Computed values

Formula; Space group; System; Method; Remark; Result
CHC(O)CC(CH)O* fragmentation step giving CHC(O)CCO* + CH* on an Ir(100) slab; -; -; rev-vdW-DF2; not checked against measurements; energy of reaction with all species adsorbed separately -0.16 eV
amorphous In-Ga-Zn-O (In:Ga:Zn = 5:1:3); -; "Zn atom (bonded to 5 O; 3.78 Å from the defect) at interstitial H (charge -1; as H on metal; nearest metals Zn at 1.7 Å, In at 1.9 Å, Zn at 2.6 Å, In at 3.2 Å and In at 3.3 Å)"; DFT-r2SCAN; "not checked against measurements; a learned potential made the glass; usually not the lowest form at this charge; includes a lasting rearrangement of the glass; without the cell's charged background, about 0.2 eV higher per unit of positive charge; with the core hole its sign may differ"; "initial-state ΔBE(Zn 1s) vs. the Zn mean in the defect-free film -0.14 eV; defect-induced initial-state shift in the Zn 1s binding energy of the same atom -0.15 eV"
Pca2_1 Hf0.5Zr0.5O2(001) ferroelectric capacitor with RuAl(110) top and bottom electrodes in short circuit; -; 8 cation planes thick, ordered alloy, CsCl-type RuAl strained to fit the film, abrupt single-domain model, polarization counted from cubic fluorite, with 1/2 O added and 1/2 H added for each outermost cation at its top interface, polarized toward the top interface; PBEsol with a finer k-mesh on r2SCAN+rVV10 geometries; "not checked against measurements; includes any change in the interface's reconstruction"; energy change from the stoichiometric interface relative to O2 and H2 at 0 K, uncorrected -4.26 eV per OH added
gaseous Ga(PH3); -; name: (phosphine)gallium; binary-encounter-Bethe (BEB) theory on G0W0 levels//ωB97X-D3(BJ); not checked against measurements; "50 eV total electron ionisation (EI) cross-section 9.94 Å²; 70 eV total electron ionisation (EI) cross-section 9.74 Å²; 100 eV total electron ionisation (EI) cross-section 8.94 Å²; 200 eV total electron ionisation (EI) cross-section 6.72 Å²; 500 eV total electron ionisation (EI) cross-section 3.95 Å²; 1000 eV total electron ionisation (EI) cross-section 2.45 Å²"
bulk solid ZnF2; P42/mnm; etch reaction ZnF2(s) + PEt3(g) → ZnF2(PEt3)(g); rev-vdW-DF2//r2SCAN+rVV10; only r2SCAN+rVV10 has a lab check's verdict; ΔE_rxn per atom removed (overall reaction) 1.10 eV
ZrSi2; Cmcm; interstitial Ar (Ar_i) diffusion, Ar at rest in a Si site, the Si pushed out, direction of fastest permeation [100], 1 bar Ar, dilute limit assumed, no compound formed; r2SCAN+rVV10 + harmonic transition-state theory on rescaled r2SCAN geometries and vibrations; "not checked against measurements; the small cell strains the saddle, raising its energy; one saddle of the network is mostly a move of host atoms, with an assumed prefactor; reaching this path from the most stable site may cost more"; "base-10 logarithm of the permeability in atoms per meter per second at 100 °C -105.6; base-10 logarithm of the permeability in atoms per meter per second at 400 °C -51.8; base-10 logarithm of the permeability in atoms per meter per second at 800 °C -26.9"
NO adsorbed on a (111) rhodium surface already carrying 1.9 acetylacetonate groups per square nanometer; -; 1.57 nm² cell, acac: acetylacetonate; rev-vdW-DF2; -; "shortest N-Rh distance (adsorbate N, surface Rh) 2.01 angstrom; d_N–O of the adsorbed species 1.21 angstrom"
gas-phase dissociative ionization e⁻ + Ti(NMe2)3(O2CH) → Ti(NMe2)2(O2CH) + NMe2⁺ (rearranged) + 2 e⁻; -; -; ωB97M-V//ωB97X-D3(BJ); not checked against measurements; thermodynamic threshold energy at 0 K 8.52 eV
tetragonal rutile SnO2; -; substitutional Si on the Sn site, total magnetic moment 1 μB for q = +1 and 0 μB for q = 0; HISS; "the carrier changes its orbital on the way; such barriers missed their lab check, and real ones can be far lower"; "classical electron-capture energy barrier from the crossing of the configuration-coordinate curves, initial charge +1 0.40 eV; electron capture barrier from Marcus theory (initial charge state +1) 0.32 eV; non-radiative hole-capture barrier by Marcus theory, starting from charge state 0 0.02 eV"
SiH2CH3 adsorbed on Si-terminated CoSi2(111) precovered with 2.7 Me-amd per nm²; -; 1.49 nm² cell, Me-amd: N,N'-dimethylacetamidinate; rev-vdW-DF2; "this method missed its lab check on clean surfaces; an adsorbed state may be short-lived; the layer has a lower arrangement that the search missed"; formation energy referenced to gas-phase CH4, SiH4 and H2 -0.68 eV
InAl3P4; P-43m; Cl on P's site, an ordered alloy; DFT-HSE06; -; "d_min(Cl–Al), q = +2 2.62 angstrom; off-centre displacement of the Cl atom at charge +2 0.05 angstrom; d_min(Cl–Al), q = 0 2.31 angstrom; off-centre displacement of the Cl atom at charge 0 1.04 angstrom"
reaction RuCp2* + O* → Ru(Cp)* + cyclo[CH(O)CHCHCHCH]* on Ru(10-15) precovered with 8.9 O per nm²; -; supercell area of 1.69 nm²; optB88-vdW//rev-vdW-DF2; "the same calculation in rev-vdW-DF2 missed its lab check on clean surfaces' barriers; the layer rearranges into a higher form than its reference, and a lower one may exist; an adsorbate's ring lies on the surface, and has nearly left its metal; the layer rearranges into a lower form than its reference; the layer has a lower arrangement that the search missed; the barrier may be far too high, as the path may not begin at the reactant's lowest pose; the search may have missed a lower arrangement of the layer; the barrier may be too low, as DFT didn't follow the whole path; a lower path may have been missed; only an estimate, as no saddle converged"; activation energy relative to the separately adsorbed reactants 2.20 eV
sandwich of non-crystalline SiO2 between ruthenium (0001) slabs enriched in oxygen by 1.1 atoms per nm²; -; "O atom (bonded to 1 Si at 1.61 Å and 1 Ru at 2.04 Å with an angle of 146°; 2.1 Å from the defect's centre; 2.0 Å into the amorphous SiO2 from the electrode's outer plane) at an O vacancy (3.8 Å into the amorphous SiO2 from the electrode's outer plane) in a stack"; PBEsol ΔSCF on r2SCAN geometries; "atoms' shifts narrowly missed their lab check; one small model of the interface"; "XPS binding-energy shift of O 1s from the same atom's defect-free value -0.71 eV; contribution of initial-state effects to the oxygen 1s XPS shift compared with the same atom without the defect -0.65 eV; screening part of the defect-induced O 1s core-level shift (same atom, with vs. without the defect) -0.06 eV"
RuSi; Pm-3m; vacancy-mediated Mn diffusion, on the Si sublattice, in a pair with one Si vacancy; optB86b-vdW on r2SCAN geometries; "not checked against measurements; activation energies built on it missed their lab check"; "activation energy for migration in three dimensions 3.02 eV; E_saddle,max (solute hops) − E_min (solute–vacancy pair) 3.02 eV"
bare monoclinic ZrO2(-111); -; "Cl atom (bonded to Si, and to Zr of the surface; one of 2 alike) of intact adsorbed SiCl4, coverage 0.75 per nm²"; r2SCAN+rVV10; at best metastable, as a reacted form is lower; "length of the Cl–Si bond 2.20 angstrom; distance from adsorbate Cl to the bonded surface Zr atom 2.90 angstrom; height z (z = 0 at the top heavy atom of the adsorbate-free surface) 1.3 angstrom"
beta-Si3N4; -; Ag in an interstitial position, charge 0, spin 1/2, about C3h symmetry, nucleus: N with 3 Si at 1.73 to 1.74 Å, 5.23 Å from the atom with the most spin, mean of 3 alike; DFT-HSE06; -; "¹⁴N Fermi contact hyperfine constant 1.17 MHz; nitrogen-14 anisotropic hyperfine parameter (A∥ − a)/2 0.08 MHz; ¹⁴N nuclear quadrupole coupling constant -2.37 MHz; EFG asymmetry (Vxx − Vyy)/Vzz 0.10; site spin magnetisation (Voronoi-cell integration) 0.002 electrons; p-orbital spin population in the atom's PAW sphere 0.001 electrons"
amorphous gallium zinc oxide with an atomic Ga:Zn ratio of 1:2; -; "O atom (bonded to 2 Ga and 2 Zn; 2.68 Å from the defect) at interstitial H (charge +1; as a hydroxyl; nearest metals Zn at 2.4 Å, Ga at 2.4 Å, Zn at 2.5 Å, Zn at 2.7 Å and Ga at 2.9 Å)"; HSE06 on r2SCAN geometries; "such values missed their lab check; a learned potential made the glass"; ¹⁷O C_Q 2.74 MHz
Al2O3/InP(001) stack (In-terminated substrate); -; "P on In's site (charge +2; 0.4 Å into the InP from the interface; nearest its centre are P at 0.0 Å, O at 1.5 Å and O at 1.5 Å) in a stack"; PBEsol on HSE06 geometries; "atoms' shifts narrowly missed their lab check; one small model of the interface; includes a wider rearrangement of the stack; atoms move off their sites"; "initial-state O 1s core-electron binding energy shift (ΔCEBE) induced by the defect on one atom lying 1.5 Å from its centre, the lower in value of 2 classes at that radius 1.04 eV; change in O 1s binding energy on introducing the defect (initial-state model, single atom, higher in value of 2 kinds of site 1.5 Å from the defect centre) 1.74 eV; initial-state shift in the 1s binding energy of one oxygen atom caused by the defect centered 1.6 Å away 2.15 eV; initial-state shift in the 2p binding energy of one phosphorus atom caused by the defect centered 2.2 Å away 0.91 eV; initial-state shift in the 2p binding energy of one aluminum atom caused by the defect centered 2.9 Å away 1.18 eV; initial-state shift in the 3d binding energy of one indium atom caused by the defect centered 3.0 Å away 1.18 eV"
SiH3Cl adsorbed on a Co/Si-terminated CoSi(100) slab already carrying 3.2 Me-amd per nm²; -; 1.56 nm² cell, Me-amd: N,N'-dimethylacetamidinate; rev-vdW-DF2; "this method missed its lab check on clean surfaces; the surface itself rearranges; the layer rearranges into a higher form than its reference, and a lower one may exist; it may split as it lands; the layer has a lower arrangement that the search missed"; ΔE_ads (negative for stable adsorption) -0.53 eV
bare monoclinic HfO2(-111); -; reaction AlMe2(OiPr) → AlMe(OiPr)* + Me* (dissociative adsorption), 1.31 nm² cell; r2SCAN+rVV10; charges from the smooth valence density; "TS Bader charge summed over the atoms from the gas 0.25 e; summed Bader charge of the atoms from the gas phase in the adsorbed-product state 0.32 e"
gaseous Se(NH2)(OtBu); -; name: amido(tert-butoxo)selenium; binary-encounter-Bethe (BEB) theory on G0W0 levels//ωB97X-D3(BJ); not checked against measurements; "10 eV total electron ionisation (EI) cross-section 0.332 Å²; 12 eV total electron ionisation (EI) cross-section 1.12 Å²; 15 eV total electron ionisation (EI) cross-section 3.15 Å²; 20 eV total electron ionisation (EI) cross-section 7.60 Å²; 30 eV total electron ionisation (EI) cross-section 14.1 Å²; 50 eV total electron ionisation (EI) cross-section 19.3 Å²"
aqueous cleavage of the Si-B bond of SiH2(OH)-BH3⁻ (a cluster model of boron-doped silicon) by HF2⁻ with NH4⁺; -; reactants plus 3 explicit H2O, preformed etchant complex conc. 1 M, direct non-adduct route; PBE0-D3(BJ)/SMD//B3LYP-D4; "this method missed its lab check; the change with temperature is unreliable"; log10 of the reaction rate per bond in 1/s from the Eyring equation at 80 °C with the preassociated etchant complex at 1 M -1.0
sandwich of non-crystalline Al2O3 between molybdenum (110) slabs enriched in oxygen by 6.2 atoms per nm²; -; "O atom (bonded to 3 Al at 1.76 to 1.83 Å; 2.5 Å from the defect's centre; 3.3 Å into the amorphous Al2O3 from the electrode's outer plane) at an O vacancy (3.7 Å into the amorphous Al2O3 from the electrode's outer plane) in a stack"; LAK ΔSCF on r2SCAN geometries; "atoms' shifts narrowly missed their lab check; one small model of the interface; the stack has a lower, rebuilt form"; XPS binding-energy shift of O 1s from the same atom's defect-free value -0.14 eV
O_i at the a-SiO2/a-InGaZnO4 interface (model no. 2); -; 6.3 Å into the amorphous InGaZnO4 from interface 2, bonded to 1 Ga + 1 In + 1 Zn at charge +2, bonded to 1 Ga + 1 In + 1 Zn at charge -2; DFT-HSE06; "one site in one model; the glass itself may hold the carrier; this method missed its lab check"; "(+2/+1) charge transition level above the a-InGaZnO4 VBM 0.84 eV; (+2/+1) charge transition level below the CBM of amorphous InGaZnO4 1.78 eV; (+2/+1) charge transition level above the a-SiO2 VBM 1.60 eV; (+2/+1) charge transition level below the CBM of amorphous SiO2 5.87 eV"